PBEsol (partly with r²SCAN force constants) + T-matrix and Boltzmann transport gives N on C's site in 4H-SiC in P63mc (4H polytype, hexagonal (h) C site, charge +1, no free-carrier scattering, 1e20 defects/cm³) (remark: the same calculation in r2SCAN missed its lab check on dopants that give free carriers; the defect's scattering is probably a little low) an in-plane (⊥ c) lattice thermal conductivity at room temperature of 439 W/(m·K) and a c-axis lattice thermal conductivity κL at room temperature of 357 W/(m·K).

r²SCAN+rVV10 on rev-vdW-DF2 geometries gives an ordered monolayer of the carboxylic acid C13H10O2 (R-COOH → RCOO* + H*, R = biphenyl-4-yl, H* on a surface anion) on bare (101) surface of anatase TiO₂ (remark: this kind of calculation missed its lab check; at one density or more, protons moved, so the layer isn't quite the equation's product) an energetically most favorable coverage on a per-molecule basis (out of 2.58, 3.45 and 5.17) of 2.58 molecules/nm².

rev-vdW-DF2 predicts that H2 adsorbed on Mo(110) precovered with 8.9 Cl per nm² (1.12 nm² cell) has a r(H–H) within the adsorbate of 0.75 Å.

r²SCAN with HSE06 band edges gives a F-for-Si substitution (F(Si)) in FeSi-type ruthenium monosilicide (remark: an unsure finite-size correction; a charge may not be stable; such peaks were too low in GaN; this method missed its lab check on levels) a free-to-bound emission peak (radiative hole capture, initial q = 0) of 0.36 eV.

PBE0-D3(BJ)/SMD//B3LYP-D4 predicts that Si–O bond cleavage in SiF₃-OSiH₃ (SiO₂ cluster model) by HF₂⁻ and NH₄⁺ in aqueous solution (3 extra explicit H2O, [preassociated etchant] = 1 M, associative mechanism) (remark: this method missed its lab check) has a relative free energy of the product complex (PC) at 25 °C, with the sum of the isolated reactants set to zero of -24.8 kJ/mol.

r2SCAN gives Si on Pd's site in Pd2Si in P-62m (site of multiplicity 3 and symmetry m2m, lowest such form found) (remark: the crystal distorts easily, so it may depend on the cell) a defect relaxation volume (108-site supercell) of 2.4 Å³ and a Bader charge of the Si antisite atom of 0.48 e.

PBEsol predicts that cadmium solute at the Σ7 CSL symmetric tilt boundary (321)[-111] in fcc aluminum (A = 1.19 nm² per solute) (remark: only its sign in r2SCAN was checked against measurements) has an effect of solute on work of separation, per solute atom, Rice-Wang (positive = cohesion-enhancing, negative = embrittling), ground-state solute site on either fracture surface of -0.36 eV.

HSE06 predicts that a Si interstitial defect (Siᵢ) in cubic carbon (C) in No. 227 (remark: a lower state may be missing; not converged with the cell's size; a charge may not be stable; the host's gap may be too narrow; this method missed its lab check) has a charge-state transition level (−/2−) referenced to the VBM of 5.26 eV and a charge-state transition level (−/2−) under the CBM of 0.04 eV.

HSE06 + Boltzmann transport with a constant mean free path gives cubic Li₂IrGa in No. 216 (after r2SCAN structural relaxation) (remark: not checked against measurements) an orbital magnetoresistance with the field perpendicular to the current (three-axis average, field × mean free path = 100 T nm) of 0.56 %, an orbital magnetoresistance with the field perpendicular to the current (three-axis average, field × mean free path = 1000 T nm) of 20 %, a longitudinal orbital magnetoresistance Δρ/ρ at Bℓ = 100 T nm, averaged over three axes of 0.23 % and a longitudinal orbital magnetoresistance Δρ/ρ at Bℓ = 1000 T nm, averaged over three axes of 5.4 %.

r²SCAN+rVV10//rev-vdW-DF2 predicts that layer of H adatoms on the (211) surface of Ir (1.09 nm² surface supercell) has a ΔEf per adsorbate at 16.4 nm^-2 vs. H₂(g), mean of -0.64 eV, a ΔEf per adsorbate at 20.1 nm^-2 vs. H₂(g), mean of -0.60 eV, a ΔEf per adsorbate at 21.9 nm^-2 vs. H₂(g), mean of -0.59 eV and a ΔEf per adsorbate at 23.8 nm^-2 vs. H₂(g), mean of -0.56 eV.

r²SCAN+rVV10 predicts that wurtzite Al₀.₇₅Sc₀.₂₅N with Mg on 2.08% of the cation sites and O on 2.08% of the anion sites (zero external stress, random alloy modelled by one Al₃₅Sc₁₂MgN₄₇O SQS) has a density of 3.356 g/cm^3, an effective polar phonon frequency perpendicular to c of 623 cm^-1 and an effective polar phonon frequency for E ∥ c of 511 cm^-1.

ωB97X-D3(BJ) gives gaseous SnH2(NMe2)2⁻ (doublet, anion of: bis(dimethylamido)dihydridotin) (remark: the ion is at best metastable) a Sn partial atomic charge (Hirshfeld) of 0.17 e, a lowest Hirshfeld charge on a terminal H atom bonded to the central Sn of -0.18 e, a maximum partial charge (Hirshfeld) of any monatomic H ligand on the central Sn of -0.16 e, a Hirshfeld charge of the most electron-rich dimethylamido ligand of -0.42 e, a highest charge on one dimethylamino ligand from Hirshfeld population analysis of -0.41 e and a Hirshfeld spin on Sn of 0.52.

r²SCAN+rVV10 gives the reaction Al(iBu)3 → C12H26Al* + H* (by C-H scission; Al(iBu)3 = triisobutylaluminium) on bare W(110) (1.48 nm² cell) a C–H separation at the saddle point for the bond that breaks of 1.62 Å and a lower limit of the transition-state imaginary frequency of 926 cm^-1.

rev-vdW-DF2 gives the reaction Ir(acac)3* + H* → Ir(acac)2* + Hacac* on Al/Ir-terminated IrAl(110) (Hacac: acetylacetone (enol), acac: acetylacetonate) (remark: this method puts whole depositions too far uphill) a ΔrE for separately adsorbed species of -1.91 eV.

PBEsol ΔSCF on r²SCAN+rVV10 geometries gives a Hf atom (in H6HfN3; bonded to 3 N, and to 2 N of the surface) of the adsorbed product of the step N-Hf(NH2)2(NEtMe)* + NH3 → N-Hf(NH2)3* + HNEtMe (earlier: Hf(NEtMe)4 binds at N-H and loses NEtMe as HNEtMe, then NH3 replaces the grafted group's NEtMe with NH2, releasing HNEtMe (twice)) on (0001) surface of β-Si₃N₄ with NH₂ and NH coverages of 6.0 and 6.0 nm⁻² (adsorbed at an areal density of 0.67/nm²) (remark: its lab check passed, but had no case like this; its calibration, in a metal, may not carry over; the product may have lower forms; less sure for a transition metal in a compound) a Hf 4f7/2 binding energy (referenced to the vacuum level of the adsorbate-free surface, calibrated to one measured line) of 19.16 eV.

r²SCAN ΔSCF predicts that a Si-for-Al substitution (Si(Al)) in w-aluminium nitride (charge -1, atom: Al with 4 N at 1.90 to 2.00 Å and 1 Si at 2.45 Å, 2.5 Å from the defect) (remark: such values missed their lab check, which had only other elements) has an Al 2p XPS chemical shift relative to the defect-free host of -0.89 eV, an Al 2p BE shift due to initial-state effects, relative to the perfect lattice of -0.64 eV and a final-state relaxation contribution to the Al 2p BE shift from the perfect-lattice value of -0.25 eV.